DFT results

HSE gives a (101)-oriented surface of PdNi4 intermetallic (space group #139) (10.1 Å film) (remark: doubtful) a WF of 4.14 eV.
r²SCAN gives a (010)-oriented surface of MnNi5 intermetallic (space group #65) (15.7 Å film) (remark: doubtful) a WF of 4.63 eV.